We ran rVV10 on neutral interstitial Se (Se_i) in Mo2TaS3Se3 (Cm, monoclinic) (27-atom host supercell) and found that its average DOS within approximately ±0.4 eV of the Fermi level is 0.266 states/eV per atom.
We ran BLYP on CoPtPdNi (I-4m2) and found that its magnetic moment is 0.78 Bohr magnetons per atom.
We ran DFT (r2SCAN) on the (100) surface of YbFe2Ge2 (I4/mmm) (5.8 Å film) (remark: doubtful: it includes the strain energy of another functional's geometry) and found that its γ_surf is 1.45 J m-2.
When the (110) surface of Ag5Cu (P4/mmm) (8.1 Å film) is calculated with EAM (force field), the γ_surf is 1.04 J m-2.
When a (11-20)-oriented surface of intermetallic Ag2Cu4Al (R3m, rhombohedral) (film thickness 6.8 Å) is calculated with optB88-vdW, the workfunction is 4.25 eV.
When In3Hg2Ag3Te4Se4 (P2, monoclinic) is calculated with DFT (r2SCAN), the volume per atom is 31.3 Å3/atom.
We ran DFT (r2SCAN) on a neutral Ru-on-Co antisite (next to 4 Co, 4 Ru and 4 Ta) in Ta2Ru3Co3 (P4mm) (32-atom cell) and found that its average DOS within approximately ±0.4 eV of the Fermi level is 1.012 states/eV per atom.
When a (100)-oriented surface of plattnerite (PbO2) (film thickness 12.5 Å) is calculated with rVV10 (remark: doubtful: it includes the strain energy of another functional's geometry), the γ_surf is 0.98 J m-2.
When a sheet of Mo4S5Se2Te (Pm) (2 layers) is calculated with HISS (remark: doubtful), the ionization potential (IP) is 5.24 eV.
When a (101)-oriented surface of intermetallic Sc5IrZn4 (P4/mmm, tetragonal) (film thickness 12.8 Å) is calculated with r2SCAN+rVV10, the workfunction is 3.56 eV.
We ran DFT (r2SCAN) on MoW3Os2Te8 (molybdenum tungsten osmium telluride) (P1, triclinic) and found that its computed band gap is 0.50 eV.
When Hf2Mo2C3 (hafnium molybdenum carbide) (C2/m, monoclinic) is calculated with PET-OMat-S (machine-learned potential), the modulus of rigidity (Hill average) is 136.6 GPa, the aggregate Young's modulus Y (VRH) is 338.9 GPa, the Poisson's ratio (Voigt–Reuss–Hill average) is 0.241, the polycrystalline longitudinal sound velocity is 6.089 km s⁻¹, the transverse wave speed cT in a polycrystalline solid is 3.558 km s⁻¹ and the θD from elastic constants is 501.4 K.
When Ta5Pd (P4/mmm) is calculated with DFT-PBEsol, the lowest optical phonon frequency at Γ (imaginary shown as negative) is 72.41 cm⁻¹.
When a (10-10)-oriented surface of intermetallic MgRh3In2 (P-3m1, trigonal) (film thickness 15.5 Å) is calculated with MACE-MPA-0 (machine-learned potential), the γ_surf is 1.64 J m-2.
We ran DFT (r2SCAN) on Ti2O3 (titanium oxide) (Pbcn, orthorhombic) and found that its average DOS within approximately ±0.4 eV of the Fermi level is 0.525 states/eV per atom.
We ran hybrid DFT (HSE06) on YNpH4 (yttrium neptunium hydride) (P4/mmm, tetragonal) (remark: doubtful: the cells may be in different spin or electronic states, so their differences needn't come from the stated change) and found that its magnetic moment is 0.63 Bohr magnetons per atom.
When the (11-20) surface of KLi2LuSb2 (P-3m1) (4.6 Å film) is calculated with HSEsol (remark: doubtful: it includes the strain energy of another functional's geometry), the γ_surf is 0.57 J m-2.
When Ge substituting for Al in Hf3Rh2CuGaAl2 (Cm) (1 in 6) is calculated with DFT (r2SCAN), the cell length a is 7.172 Å, the b lattice parameter is 12.37 Å, the c is 3.341 Å, the average distance from the impurity site to the 4 nearest atoms is 2.571 Å and the ΔV/V (per-atom volumes) is -0.007 %.
When a (001)-oriented surface of Mo3Al2C (molybdenum aluminum carbide) (P4132, cubic) (film thickness 6.8 Å) is calculated with DFT (r2SCAN), the mean nearest-neighbor separation is 2.219 Å, the separation of the film's two opposite outermost atomic planes is 6.094 Å and the shortest nearest-neighbor distance is 1.952 Å.
We ran vdW-DF-cx on V2Nb3C2N3 (P3m1, trigonal) and found that its average DOS within approximately ±0.4 eV of the Fermi level is 0.540 states/eV per atom.
When Mg2GeO4 (Fddd, orthorhombic) is calculated with MACE-MPA-0+D3(BJ) (machine-learned potential), the modulus of rigidity (Hill average) is 58.35 GPa, the aggregate Young's modulus Y (VRH) is 151.2 GPa, the Poisson's ratio (Voigt–Reuss–Hill average) is 0.296, the polycrystalline longitudinal sound velocity is 7.164 km s⁻¹, the transverse wave speed cT in a polycrystalline solid is 3.856 km s⁻¹ and the θD from elastic constants is 572.9 K. In experiments on Mg2GeO4 (olivine structure, Pnma), the longitudinal speed of sound is 7.4 km/s (polycrystal, bulk density 4.028 g/cm3) and the transverse speed of sound is 4.4 km/s (polycrystal, bulk density 4.028 g/cm3). In experiments on Mg2GeO4 (spinel, Fd-3m), the shear modulus is 110 GPa (single crystal, 298 K).
We ran DFT-PBEsol on Ge3Si (P21/m, monoclinic) and found that its formation energy is 0.02 eV per atom.
When a (110)-oriented surface of CdSe (cadmium selenide) (P42/mnm, tetragonal) (film thickness 7.9 Å) is calculated with hybrid DFT (HSE06), the ionization potential (IP) is 6.55 eV. When CdSe (phase not stated) is measured, the ionisation energy is 6.62 eV (single crystal, (110) face, 1x1 surface).
We ran HSE12s on a (100)-oriented surface of Mg2ZnO3 (magnesium zinc oxide) (P4/nmm, tetragonal) (film thickness 9.0 Å) and found that its computed band gap is 2.78 eV.
We ran AM05 on a Ge dopant on an As site (Ge_As) (site 1 of 6) in GaAlAs2 (gallium aluminum arsenide) (P1, triclinic) (1/12 substitution) (remark: doubtful: it includes the strain energy of another functional's geometry) and found that its substitution energy is 1.66 eV.
We ran DFT-PBEsol on the (0001) surface of MnNi3 (R-3m) (4.0 Å film) and found that its workfunction is 4.87 eV.
We ran DFT-PBEsol on the (110) surface of TaW2Mo (P4mm) (6.7 Å film) and found that its average DOS within approximately ±0.2 eV of the Fermi level is 1.007 states/eV per atom.
We ran DFT (LDA) on a neutral Co antisite on the Ru site (Co_Ru) in intermetallic RuCo4Ni3 (Pmmm, orthorhombic) (32-atom host supercell) and found that its average DOS within approximately ±0.4 eV of the Fermi level is 1.464 states/eV per atom, its spin polarization near the Fermi level is -30.86 %, its M_tot per cell is 30.83 μ_B and its largest single-site spin moment (m_max) is 1.697 μ_B.
We ran MACE-MPA-0+D3(BJ) (machine-learned potential) on Al2GeO5 (Cmcm, orthorhombic) and found that its θD from elastic constants is 746.0 K.
We ran DFT-PBEsol on a neutral vanadium antisite on the In site in intermetallic V6MnIn (Pm-3, cubic) (32-atom host supercell, chemical potentials taken from the elemental phases) and found that its formation enthalpy is -0.74 eV.
When a Li dopant on a Mg site (Li_Mg) (site 1 of 3) in intermetallic Mg3Zr2Ga3 (Pmmm, orthorhombic) (1/12 substitution) is calculated with DFT (LDA) (remark: doubtful: it includes the strain energy of another functional's geometry), the substitution energy is -0.07 eV.
We ran hybrid DFT (HSE06) on a neutral Co antisite on the La site (Co_La) in intermetallic La3CoAl3Sn2 (P31m, trigonal) (27-atom host supercell) and found that its average DOS within approximately ±0.4 eV of the Fermi level is 0.336 states/eV per atom, its spin polarization near the Fermi level is 14.25 %, its M_tot per cell is 6.26 μ_B and its largest single-site spin moment (m_max) is 1.927 μ_B.